Sn2PbCaO6 (Pmm2)
functional: DFT-PBEsol
energy relative to the P4/mmm structure: -25.29 meV/atom

RuAg (Pm-3m)
functional: PET-OMat-S (machine-learned potential)
energy relative to the P4/mmm structure: 213.9 meV/atom

TiSnBa2O6 (Fm-3m)
functional: WC
energy relative to the P4/mmm structure: -11.01 meV/atom

NbHfPb2O6 (I4mm)
functional: SevenNet-0 (machine-learned potential)
energy relative to the P4/mmm structure: 4.39 meV/atom

iron platinum (FePt) (R-3m)
functional: PET-OMat-S (machine-learned potential)
energy relative to the P4/mmm structure: 100.4 meV/atom

ordered AuCd0.5Zn0.5 (P4/mmm), relaxed from Cmmm
functional: SCAN
remark: doubtful: it includes the strain energy of another functional's geometry
energy relative to the P4/mmm structure: 50.85 meV/atom

AuPd2V (R-3m)
functional: MS-B86bl
remark: doubtful: it includes the strain energy of another functional's geometry
energy relative to the P4/mmm structure: 70.70 meV/atom